At the r²SCAN+rVV10 level, monoclinic Ag2Se2Te (space group C2/m, #12) shows a mean Bader basin volume (Ag) of 19.2 Å³, a mean Bader basin volume (Te) of 32.2 Å³ and a mean Bader basin volume (Se) of 24.7 Å³.

According to r2SCAN meta-GGA, MgRh6Zn (space group C2/m) has a reflectance (450 nm) of 68 %, a reflectance (550 nm) of 68 %, a reflectance (633 nm) of 70 % and a reflectance (650 nm) of 70 %.

According to r2SCAN meta-GGA, hexagonal Ho2Mn12P7 (space group P-6, #174) has a net moment without 4f moments of 0.00 μB per formula unit.

At the HSE06 hybrid DFT level, KCuCdS2 (space group P2/c) shows a calculated band gap of 3.20 eV.

At the r2SCAN meta-GGA level, cubic InPdY4 (space group F-43m, #216) shows an electrons per atom (filled shells, Y 4d) of 2.0, a band centre from the Fermi level (filled shells, Y 4d) of -1.47 eV, an electrons per atom (filled shells, Pd 4d) of 9.2, a band centre from the Fermi level (filled shells, Pd 4d) of -3.76 eV, an electrons per atom (filled shells, In 5s) of 1.1 and a band centre from the Fermi level (filled shells, In 5s) of -5.74 eV.

According to r2SCAN meta-GGA, monoclinic Mn2Se6Tl3V (space group C2/m, #12) has a band centre from the Fermi level (filled shells, V 3d) of -1.53 eV, an electrons per atom (filled shells, Se 4p) of 4.7 and a band centre from the Fermi level (filled shells, Se 4p) of -2.94 eV.

At the r2SCAN meta-GGA level, monoclinic Mn2S4Ti (space group C2/m, #12) shows an electron mass (along b) of 0.35 m_e, an electron mass (at 19° from c) of 1.5 m_e and an electron mass (at 19° from the normal to the bc plane) of 3.1 m_e.

At the r²SCAN+rVV10 level, monoclinic AsBa3Pt (space group P2_1/c, #14) shows a net magnetic moment of 0.13 μB/atom.

At the r2SCAN meta-GGA level, Sb-121 Mossbauer data on orthorhombic AlMg14Sb (space group Amm2, #38) shows an isomer shift against InSb (Sb) of -1.14 mm/s, a quadrupole coupling (Sb) of 2.08 mm/s, a field gradient Vzz (Sb) of -4.75 ×10²¹ V/m² and a field gradient's asymmetry (Sb) of 0.54.

At the r²SCAN shifted to the HSE06 gap level, RbNaZn2P2 (space group P-3m1) shows a refractive index at 589 nm (across c) of 3.31 and a refractive index at 589 nm (along c) of 2.54.

At the r²SCAN+rVV10 level, monoclinic NdRb2S4Y (space group P2/m, #10) shows a distance to the next valence band of 0.00 eV.

At the r2SCAN meta-GGA level, monoclinic Ga2MgSr2 (space group C2/m, #12) shows a plasma frequency of 2.77 eV, a rms Fermi velocity of 3.46 ×10⁵ m/s, a resistivity times mean free path of 24.2 ×10⁻¹⁶ Ω m², a lowest plasma frequency of 2.09 eV, a highest plasma frequency of 3.08 eV and a resistivity times mean free path along best axis of 19.3 ×10⁻¹⁶ Ω m².

At the r2SCAN meta-GGA level, trigonal CaP2Pd2Y (space group P-3m1, #164) shows a unscreened plasma energy of free electrons of 4.04 eV, a least unscreened plasma energy over polarisations of 0.65 eV, a lowest plasmon of 16.35 eV, a sunlight absorbed by an opaque piece of 51 %, a daylight through a 10 nm film of 38 % and a width of hyperbolic range of 0.89 eV.

According to r2SCAN meta-GGA, orthorhombic Ga2Sb2Ti5 (space group Cmce, #64) has a calculated band gap of 0.00 eV.

At the r2SCAN meta-GGA level, Zr2CuAs (space group P21/m) shows a plasma frequency of 3.60 eV, a rms Fermi velocity of 3.69 ×10⁵ m/s, a resistivity times mean free path of 14.8 ×10⁻¹⁶ Ω m², a lowest plasma frequency of 2.40 eV, a highest plasma frequency of 4.93 eV and a resistivity times mean free path along best axis of 7.81 ×10⁻¹⁶ Ω m².

At the r2SCAN meta-GGA level, trigonal AuPdSb2 (space group P-3m1, #164) shows a shear modulus of 20.1 GPa, a Young's modulus of 56.5 GPa, a Poisson ratio of 0.41, a density of 10.2 g/cm³, a hydrostatic bulk modulus of 99.3 GPa and a universal anisotropy index of 1.3.

According to r2SCAN meta-GGA, hexagonal AlAu6Zn (space group P-6m2, #187) has an interband ε2 (3 eV) of 10 and an interband ε2 (5 eV) of 4.7.

According to r²SCAN+rVV10, SrAgBi2 (space group I4/mmm) has a nearest neighbours (Ag–Bi) of 2.93 Å, a nearest neighbours (Bi–Bi) of 3.32 Å and a nearest neighbours (Sr–Bi) of 3.42 Å.

According to r²SCAN shifted to the HSE06 gap, CuGaF5 (space group Immm) has a refractive index at long wavelengths of 1.46, an electronic permittivity of 2.12, a refractive index at 589 nm of 1.47, a birefringence at long wavelengths of 0.039, a birefringence at 589 nm of 0.042 and a Abbe number of 73.

According to r2SCAN meta-GGA, monoclinic Ag2Au6Pd3 (space group C2/m, #12) has a unscreened plasma energy of free electrons of 5.81 eV, a least unscreened plasma energy over polarisations of 5.09 eV, a plasmonic quality −ε1/ε2 at 633 nm of 0.51, a sunlight absorbed by an opaque piece of 33 %, a daylight through a 10 nm film of 32 % and a width of hyperbolic range of 0.00 eV.

At the r2SCAN meta-GGA level, tetragonal BaCu4Se4 (space group I4/m, #87) shows a mean Bader charge (Ba) of 1.46 e, a mean Bader charge (Cu) of 0.40 e and a mean Bader charge (Se) of -0.77 e.

According to r²SCAN+rVV10, triclinic Cl4Fr (space group P1, #1) has an electron mass (along [110]) of 0.14 m_e.

According to r2SCAN meta-GGA, monoclinic CsO4SrV (space group P2_1/m, #11) has a volume of 20.0 Å³/atom.

At the r2SCAN meta-GGA level, MnInTiSe3 (space group P21/m) shows an elastic constant (C11) of 70.5 GPa, an elastic constant (C12) of 20.5 GPa, an elastic constant (C13) of 13.1 GPa, an elastic constant (C22) of 80.7 GPa, an elastic constant (C23) of 19.8 GPa and an elastic constant (C33) of 33.8 GPa.